Computed values

ordered LiMg0.5Hg0.5Bi in P-4m2, #115 by SOGGA → C44 15.50 GPa, Poisson's ratio from the Hill-averaged bulk and shear moduli 0.320, longitudinal acoustic velocity (polycrystalline average) 2.816 km/s, polycrystalline shear wave velocity 1.449 km/s, Debye temperature Θ_D from the average sound velocity 163.4 K
ordered Al0.75Ga0.25P0.25As0.75 in R3m, #160 by PET-OMAD-S (machine-learned potential) → C44 32.13 GPa, Poisson's ratio from the Hill-averaged bulk and shear moduli 0.273, empirically estimated Vickers hardness 5.619 GPa, longitudinal acoustic velocity (polycrystalline average) 5.598 km/s, polycrystalline shear wave velocity 3.130 km/s, Debye temperature Θ_D from the average sound velocity 369.0 K
Mg3CdO4 in P-43m by PBEsol → C44 61.21 GPa, Poisson's ratio from the Hill-averaged bulk and shear moduli 0.355, longitudinal acoustic velocity (polycrystalline average) 6.399 km/s, polycrystalline shear wave velocity 3.035 km/s, Debye temperature Θ_D from the average sound velocity 433.4 K
ordered Cd0.25Hg0.25Zn0.5Se in P3m1, #156 by PET-OMAD-S (machine-learned potential) → C44 17.06 GPa, Poisson's ratio from the Hill-averaged bulk and shear moduli 0.344, longitudinal acoustic velocity (polycrystalline average) 3.598 km/s, polycrystalline shear wave velocity 1.752 km/s, Debye temperature Θ_D from the average sound velocity 199.6 K
PtAgCu6 in P4/mmm, #123 by EAM (force field) → C44 48.91 GPa, Poisson's ratio from the Hill-averaged bulk and shear moduli 0.358, longitudinal acoustic velocity (polycrystalline average) 3.489 km/s, polycrystalline shear wave velocity 1.642 km/s, Debye temperature Θ_D from the average sound velocity 235.5 K
RuPtZnAl in F-43m, #216 by PBEsol → C44 121.6 GPa, Drude ħω_p (rms average over x, y and z) 5.937 eV, direction-averaged ρλ 11.16 10⁻¹⁶ Ω m², Poisson's ratio from the Hill-averaged bulk and shear moduli 0.291, longitudinal acoustic velocity (polycrystalline average) 5.447 km/s, polycrystalline shear wave velocity 2.957 km/s
PbSi4C5 in P3m1 by PBEsol → C44 105.9 GPa, Poisson's ratio from the Hill-averaged bulk and shear moduli 0.205, longitudinal acoustic velocity (polycrystalline average) 8.286 km/s, polycrystalline shear wave velocity 5.045 km/s, Debye temperature Θ_D from the average sound velocity 730.8 K
ordered Hf0.5Zr0.5Au4 in P4/m, #83 by PET-OMat-S (machine-learned potential) → C44 51.20 GPa, Poisson's ratio from the Hill-averaged bulk and shear moduli 0.386, longitudinal acoustic velocity (polycrystalline average) 3.386 km/s, polycrystalline shear wave velocity 1.460 km/s, Debye temperature Θ_D from the average sound velocity 186.5 K
Tl2ZnF4 in I4/mmm by PBEsol → C44 -2.11 GPa
NbRhSi in F-43m, #216 by PBEsol → C44 100.1 GPa, Poisson's ratio from the Hill-averaged bulk and shear moduli 0.323, longitudinal acoustic velocity (polycrystalline average) 6.466 km/s, polycrystalline shear wave velocity 3.309 km/s, Debye temperature Θ_D from the average sound velocity 432.3 K
Ba3SnTi2O9 in P-3m1 by SevenNet-0 (machine-learned potential) → C44 90.06 GPa, Poisson's ratio from the Hill-averaged bulk and shear moduli 0.248, longitudinal acoustic velocity (polycrystalline average) 6.688 km/s, polycrystalline shear wave velocity 3.873 km/s, Debye temperature Θ_D from the average sound velocity 535.8 K
CaCu2As2 in P-3m1 by MACE-MPA-0 (machine-learned potential) → C44 21.27 GPa, Poisson's ratio from the Hill-averaged bulk and shear moduli 0.334, longitudinal acoustic velocity (polycrystalline average) 4.176 km/s, polycrystalline shear wave velocity 2.086 km/s, Debye temperature Θ_D from the average sound velocity 258.4 K
chalcopyrite CdGeP2 in I-42d by PBEsol → C44 49.50 GPa, Poisson's ratio from the Hill-averaged bulk and shear moduli 0.285, longitudinal acoustic velocity (polycrystalline average) 5.151 km/s, polycrystalline shear wave velocity 2.827 km/s, Debye temperature Θ_D from the average sound velocity 334.0 K [lab value: Debye temperature 340 K (chalcopyrite)]
GaAl6N3P4 in R3m by PET-MAD-S 1.6 (machine-learned potential) → C44 55.79 GPa, Poisson's ratio from the Hill-averaged bulk and shear moduli 0.262, empirically estimated Vickers hardness 9.126 GPa, longitudinal acoustic velocity (polycrystalline average) 7.954 km/s, polycrystalline shear wave velocity 4.518 km/s, Debye temperature Θ_D from the average sound velocity 594.4 K
ordered AlP0.2As0.2Sb0.6 in R3m, #160 by SevenNet-0 (machine-learned potential) → C44 18.66 GPa, Poisson's ratio from the Hill-averaged bulk and shear moduli 0.332, empirically estimated Vickers hardness 3.130 GPa, longitudinal acoustic velocity (polycrystalline average) 4.665 km/s, polycrystalline shear wave velocity 2.342 km/s, Debye temperature Θ_D from the average sound velocity 261.9 K
SrPt2Ag3 in P6/mmm by SevenNet-l3i5 (machine-learned potential) → C44 39.51 GPa, Poisson's ratio from the Hill-averaged bulk and shear moduli 0.324, longitudinal acoustic velocity (polycrystalline average) 3.532 km/s, polycrystalline shear wave velocity 1.804 km/s, Debye temperature Θ_D from the average sound velocity 218.0 K
NiIn2SnBi in P3m1, #156 by PET-OMat-S (machine-learned potential) → C44 22.15 GPa, Poisson's ratio from the Hill-averaged bulk and shear moduli 0.359, longitudinal acoustic velocity (polycrystalline average) 2.894 km/s, polycrystalline shear wave velocity 1.356 km/s, Debye temperature Θ_D from the average sound velocity 154.4 K
W2RuPt in P4/mmm, #123 by PET-MAD-S 1.6 (machine-learned potential) → C44 155.5 GPa, Poisson's ratio from the Hill-averaged bulk and shear moduli 0.282, longitudinal acoustic velocity (polycrystalline average) 5.192 km/s, polycrystalline shear wave velocity 2.859 km/s, Debye temperature Θ_D from the average sound velocity 385.1 K
MoVC2 in P63/mmc by PET-OMat-S (machine-learned potential) → C44 185.7 GPa, Poisson's ratio from the Hill-averaged bulk and shear moduli 0.242, longitudinal acoustic velocity (polycrystalline average) 8.958 km/s, polycrystalline shear wave velocity 5.229 km/s, Debye temperature Θ_D from the average sound velocity 804.8 K
Ti4Ag in I4/mmm, #139 by EAM (force field) → C44 50.80 GPa, Poisson's ratio from the Hill-averaged bulk and shear moduli 0.354, longitudinal acoustic velocity (polycrystalline average) 5.020 km/s, polycrystalline shear wave velocity 2.385 km/s, Debye temperature Θ_D from the average sound velocity 305.3 K
Li2CuAsS4 in I-42m, #121 by MACE-MPA-0 (machine-learned potential) → C44 20.46 GPa, Poisson's ratio from the Hill-averaged bulk and shear moduli 0.303, longitudinal acoustic velocity (polycrystalline average) 4.619 km/s, polycrystalline shear wave velocity 2.457 km/s, Debye temperature Θ_D from the average sound velocity 301.4 K
PdZnIn4 in P4/mmm, #123 by PET-OMat-S (machine-learned potential) → C44 21.34 GPa, Poisson's ratio from the Hill-averaged bulk and shear moduli 0.318, longitudinal acoustic velocity (polycrystalline average) 3.114 km/s, polycrystalline shear wave velocity 1.608 km/s, Debye temperature Θ_D from the average sound velocity 187.0 K
FePtCoNi5 in P4/mmm, #123 by SevenNet-0 (machine-learned potential) → C44 87.65 GPa, Poisson's ratio from the Hill-averaged bulk and shear moduli 0.389, longitudinal acoustic velocity (polycrystalline average) 5.112 km/s, polycrystalline shear wave velocity 2.180 km/s, Debye temperature Θ_D from the average sound velocity 323.6 K
LaAgMoWO8 in I-4, #82 by PBEsol → C44 15.73 GPa, highest Γ-point phonon frequency of the simulation cell 906.8 cm-1, energy relative to the composition-weighted average of LaAgMo2O8 and LaAgW2O8 in their I-4 forms -1.213 meV per atom, Poisson's ratio from the Hill-averaged bulk and shear moduli 0.371, longitudinal acoustic velocity (polycrystalline average) 4.087 km/s, polycrystalline shear wave velocity 1.851 km/s